Simulation summary

Q: What does GGA-PBEsol give for Nb2W5 [C2/m]?
A: The shortest Nb–neighbor distance in the first coordination shell is 2.751 angstrom and the largest Nb–ligand distance in the first coordination shell is 2.775 angstrom.

Q: What does GGA-PBE give for AuAg2In [P-6m2]?
A: The density of states within about 0.2 eV of the Fermi energy is 0.266 states/eV per atom.

Q: What does vdW-DF-cx give for CoPtNi [Imm2] (+0.75% [100] uniaxial strain)?
A: The density of states within about 0.2 eV of the Fermi energy is 0.964 states/eV per atom, the mean Fermi velocity ⟨v_F⟩ is 3.192 10⁵ m/s, the spin polarization ratio near the Fermi energy is -61.50 % and the max. atomic spin moment m_s is 1.800 Bohr magnetons.

Q: What does MACE-MPA-0 (machine-learned potential) give for RuMn3O8 [Pm] (-0.8% [100] uniaxial strain) (remark: not the ground state)?
A: The strain energy is 0.132 meV per atom and the tension-positive uniaxial stress is -0.401 GPa.

Q: What does r²SCAN give for L12 NbRh3 (remark: doubtful: it includes the strain energy of another functional's geometry)?
A: The formation energy from the elements is -0.56 eV/atom.

Task: estimate the rev-vdW-DF2 result for W4S7Se [Pm].
Answer: hole effective mass (harmonic mean over directions) 0.646 m_e

Task: estimate the RPBE result for TiHf2TaSi4 [Pmmm].
Answer: theoretical bandgap energy 0.00 eV

Q: What does SCAN give for Fe3GaB [Pm-3m] (magnetic ordering: ferromagnetic)?
A: The net magnetic moment μ is 1.21 μ_B/atom.

Task: estimate the GGA-PBEsol result for CaCu2Si2 [I4/mmm].
Answer: lowest zone-centre optic mode frequency (negative when imaginary) 106.6 cm^-1

Q: What does MACE-MPA-0+D3(BJ) (machine-learned potential) give for BaAl2TiO6 [R32]?
A: The formation energy from the elements is -2.87 eV/atom.

Q: What does PET-OMAD-S (machine-learned potential) give for L12 Pt3Zn [Pm-3m]?
A: The lowest zone-centre optic mode frequency (negative when imaginary) is 110.8 cm^-1.

Task: estimate the GGA-PBEsol result for Ba5In4S7Te4 [Imm2] (-1% isotropic strain within the (001) plane).
Answer: largest In–ligand distance in the first coordination shell 2.781 angstrom and perpendicular strain ε_⊥ along the (001) normal 0.861 %

Q: What does GGA-PBE give for PdCo2Ni [P21/m]?
A: The net magnetic moment μ is 1.09 μ_B/atom.

Q: What does LDA give for SnSb7 [R3m] (+1% [11-20] uniaxial strain)?
A: The density of states within about 0.2 eV of the Fermi energy is 0.333 states/eV per atom, the strain energy is 0.492 meV per atom and the tension-positive uniaxial stress is 0.593 GPa.

Task: estimate the HSE06 result for SiGe7 [Pmm2] (remark: doubtful: the step to a band edge, which was taken from another method's bands, may not hold here).
Answer: theoretical minimum direct band gap 1.181 eV

Task: estimate the GGA-PBEsol result for TiTaGe2Si2 [C2].
Answer: density of states within about 0.2 eV of the Fermi energy 0.281 states/eV per atom